{"formula": "YAl3N4", "sg": "Cm", "case": "substitutional Be impurity at the Al site (BeAl), ordered alloy, Wyckoff position 2a, coordinated by 4 N at an average distance of 1.92 Å, chemical potentials referenced to the elemental phases", "xc": "rev-vdW-DF2 with HSE06 band edges", "remark": "not checked against measurements", "formation energy (EF = Eg/2) [eV]": 2.14, "lowest-formation-energy charge state at midgap [e]": -1}
{"formula": "gaseous CoO2", "case": "name: cobalt dioxide", "xc": "G0W0@ωB97X-D3(BJ)//ωB97X-D3(BJ)", "remark": "not checked against measurements; a ground state's spin is unsure; spin-contaminated", "EB of occupied level 1 (numbered from the HOMO, degenerate levels grouped) [eV]": 11.0, "EB of occupied level 2 (numbered from the HOMO, degenerate levels grouped) [eV]": 11.5, "EB of occupied level 3 (numbered from the HOMO, degenerate levels grouped) [eV]": 12.0, "EB of occupied level 4 (numbered from the HOMO, degenerate levels grouped) [eV]": 12.0, "EB of occupied level 5 (numbered from the HOMO, degenerate levels grouped) [eV]": 12.3, "EB of occupied level 6 (numbered from the HOMO, degenerate levels grouped) [eV]": 12.3}
{"formula": "amorphous ternary oxide containing indium and gallium in a mole ratio of 3 to 1", "case": "O atom (bonded to 2 In and 2 Ga at 2.00 to 2.16 Å), quenched, defect-free, sample ID 6", "xc": "DFT-r2SCAN", "remark": "such values missed their lab check; a learned potential made the glass", "¹⁷O C_Q [MHz]": -1.63, "ηQ": 0.80}
{"formula": "4H-SiC", "sg": "P6_3mc", "case": "Be–O defect pair (Be_Si–O_i), 4H polytype, charge -1, Cs symmetry, local vibrational mode: the 4th highest of 4, mostly of atoms other than the defect's O and Be, in a phonon gap", "xc": "DFT-r2SCAN", "kinetic energy fraction of the mode localized on a C neighbor at 1.93 Å from the defect Be": 0.51, "squared amplitude of the normalized mass-weighted eigenvector on a nearby Si atom (larger value of 2 such atoms)": 0.11, "mode kinetic energy fraction on the smaller contributor of 2 nearby Si atoms": 0.06, "KE(defect Be)/KE(mode)": 0.06}